formula & symmetry & system & theory & result \\
\hline
Ta2CSn & R-3m & - & vdW-DF2 & density of states within about 0.2 eV of the Fermi energy 0.633 states/eV per atom; Fermi velocity averaged over the Fermi surface 4.836 10⁵ m/s \\
AgCu2Al4 & I4/mmm & on the lattice of RhCu2Al4 & rSCAN & density of states within about 0.2 eV of the Fermi energy 0.249 states/eV per atom \\